Q: What does HSE06 give for a neutral Bi interstitial in CaLa2CoBi in P4/mmm (30-atom cell, from the pure elements) (remark: doubtful: it includes the strain energy of another functional's geometry)?
A: The defect formation energy is 1.54 eV.

Q: What does PBEsol give for a vanadium atom occupying an In lattice site in cadmium indium oxide (CdIn₂O₄) in I4₁/amd (1 out of 8) (remark: doubtful: the moment doesn't fit the electron count, so bands are partly filled on this k-mesh)?
A: The net spin moment of the cell is 1.669 μB and the largest spin moment on one atom is 1.339 μB.

Task: estimate the PBEsol result for a neutral Ca antisite on the Sc site (site 1 of 2) in Sc₄CaSe₅ in C2/m (calculated in a cell of 30 atoms).
Answer: density of states within about 0.4 eV of the Fermi level 0.465 states/eV per atom

Q: What does SevenNet-l3i5 (machine-learned potential) give for BeAg2SiSe4 in I-4?
A: The elastic constant C44 is 19.00 GPa, the highest zone-centre vibration of the computed cell is 444.2 cm⁻¹, the Poisson's ratio (Hill average) is 0.363, the longitudinal speed of sound in a polycrystal is 3.845 km/s, the transverse speed of sound in a polycrystal is 1.781 km/s and the elastic Debye temperature is 210.0 K.